Simulation summary

* AgTlSe in Pnma, hole-type charge carriers: HSE06 with spin–orbit coupling Seebeck coefficient at 300 K (doping 1e+18 per cm³) 558 μV/K, Seebeck coefficient at 300 K (doping 1e+19 per cm³) 361 μV/K, Seebeck coefficient at 300 K (doping 1e+20 per cm³) 175 μV/K, Seebeck coefficient at 300 K (doping 1e+21 per cm³) 52 μV/K
* NaGaSi2O6 in C2/c: r²SCAN strongest infrared line 874 cm-1, strongest infrared line's intensity 1251 km/mol, total infrared intensity 7101 km/mol, highest polar longitudinal frequency 1168 cm-1
* CdHoCsTe₃ in Cmcm, at 300 K: r2SCAN+rVV10 lattice thermal conductivity 1.1 W/(m K), isotopically pure lattice thermal conductivity 1.1 W/(m K), lattice thermal conductivity in 100 nm grains 0.87 W/(m K), lattice thermal diffusivity 0.98 mm²/s, isochoric heat capacity 1.11 MJ/(m³ K), heat capacity weighted anharmonic linewidth percent of frequency 2.1
* CsPrS2 in R-3m, holes: r2SCAN with spin–orbit coupling highest power factor over relaxation time (with a coefficient of at least 100 microvolt per K, 300 K) 13 ×10¹⁰ W/(m K² s)
* Cu₂VO₇As in Cm: r²SCAN energy above hull 10 meV/atom, cohesive energy 4.70 eV/atom, density 4.37 g/cm³
* GaCo₂Nb₂Sb in I-42d, conduction electrons: r2SCAN with spin–orbit coupling (remark: The undoped crystal's own electrons and holes change the coefficient by 10 μV/K or more up to 10¹⁹ per cm³ at 900 K, and the second set's often at heavier doping and lower temperature too. Those values hang on the gap, and on giving electrons and holes the same relaxation time. HSE06 gives these bands a gap of 1.22 eV) Seebeck coefficient at 300 K (doping 1e+18 per cm³) -527 μV/K, Seebeck coefficient at 300 K (doping 1e+19 per cm³) -337 μV/K, Seebeck coefficient at 300 K (doping 1e+20 per cm³) -190 μV/K, Seebeck coefficient at 300 K (doping 1e+21 per cm³) -96 μV/K
* ordered Cs₀.₄Li₀.₆I in C2/m: r2SCAN+rVV10 mean phonon frequency (Cs) 53 cm-1, mean phonon frequency (Li) 238 cm-1, mean phonon frequency (I) 58 cm-1
* 4H-cadmium dibromide: r²SCAN (remark: signs depend on the cell's orientation) second-harmonic coefficient (d33) -0.60 pm/V, second-harmonic coefficient (d31) -0.57 pm/V
* LiTl3Mo2O8 in P63mc: HSE electronic permittivity 3.80, refractive index 1.95, birefringence 0.022, reflectance below the gap 0.104, electronic polarisability 28.4 Å³ per formula unit
* Hf₄Ca₄O₁₁ in Pm: r2SCAN with spin–orbit coupling (remark: The undoped crystal's own electrons and holes change the coefficient by 10 μV/K or more up to 10¹⁸ per cm³ at 900 K, and the second set's often at heavier doping and lower temperature too. Those values hang on the gap, and on giving electrons and holes the same relaxation time. r2SCAN usually makes a gap too narrow. HSE06 gives these bands a gap of 1.52 eV) undoped Seebeck coefficient (600 K) 104 μV/K, undoped Seebeck coefficient (900 K) 92 μV/K
* double perovskite strontium magnesium molybdenum oxide in P2₁/c, at 300 K: r²SCAN frequency below which heat is carried (50%) 86 cm-1, frequency below which heat is carried (90%) 363 cm-1
* VCaBaF₆ in P-31c: r2SCAN+U and HSE06 highest polar longitudinal frequency 487 cm-1